crystal; symmetry; system; functional; remark; result
orthorhombic Y₂CoRh₃B₄C₂; C222; -; DFT (r2SCAN); -; "density of states within about 0.4 eV of the Fermi level 0.446 states/eV per atom; energy of mixing from YRh2B2C and YCo2B2C in the I4/mmm structure 7.891 meV/atom"
ErAu4; I4/m; -; DFT-PBEsol; -; "density of states within about 0.2 eV of the Fermi level 1.643 states/eV per atom; spin polarisation near the Fermi level -81.64 %; largest spin moment on one atom 2.579 μB"
orthorhombic In₄AlP₂As₃; Imm2; neutral arsenic on the indium site (AsIn) (site 3 of 4), supercell size: 30 atoms; RS-DDH; -; "calculated widest gap near the Fermi level 0.774 eV; calculated gap between filled and empty levels 0.774 eV"
cubic HfIrCu₄; F4̄3m; cobalt incorporated on the iridium sublattice (CoIr), 1 in every 4 substituted; DFT (LDA); -; "density of states within about 0.4 eV of the Fermi level 0.648 states/eV per atom; spin polarisation near the Fermi level -9.26 %; net spin moment of the cell 0.663 μB; largest spin moment on one atom 0.614 μB"
monoclinic Ca₂CuGe₂; C2/m; -; PET-OMAD-S (machine-learned potential); -; energy of formation -0.6 eV/atom
Y2Se3; R-3c; (10-11) surface, 8.8 Å film; hybrid DFT (HSE06); -; "mean distance to the nearest neighbour 2.807 Å; distance between the film's outermost nuclei 6.210 Å; shortest distance between two atoms 2.757 Å"
rhombohedral CaCu₂Al; R3m; (112̄0) surface, 4.2-Å-thick slab; DFT-PBEsol; -; work function 3.7 eV
monoclinic SrV₂O₆; C2/m; -; WC; doubtful; mean electron mass 1.88 m_e
trigonal GaBP₂; P3m1; (112̄0) surface, 7.0-Å-thick slab; MS0; doubtful: it includes the strain energy of another functional's geometry; surface energy 0.5 J/m2
monoclinic Mo₂Re₂S₅Te₃; Pm; neutral tellurium vacancy (VTe) (site 3 of 3), supercell size: 48 atoms; r2SCAN+rVV10; -; density of states within about 0.4 eV of the Fermi level 0.363 states/eV per atom
tetragonal Nb₂Pt₉Al; P4/mmm; neutral platinum vacancy (VPt) (site 1 of 4), supercell size: 24 atoms; DFT (r2SCAN); -; "mean outward shift of the defect site's first shell of neighbours -0.020 Å; largest shift of a host atom 0.042 Å"
Co4CdSi3; R3; -; DFT (r2SCAN); -; net moment 0.3 μB/atom
rhombohedral La₃Ir₂; R3̄; -; TASK; -; density of states within about 0.4 eV of the Fermi level 0.721 states/eV per atom
hexagonal Sr₃NBi; P6₃/mmc; -; hybrid DFT (HSE06); doubtful: it includes the strain energy of another functional's geometry; energy of formation -0.9 eV/atom
monoclinic BaCoTe₂O₈; C2/m; -; DFT (r2SCAN); -; largest spin moment on one atom 2.608 μB
rhombohedral Hg₂Zn₃SeTe₄; R3m; (112̄0) surface, 8.7-Å-thick slab; DFT (r2SCAN); -; surface energy 0.2 J/m2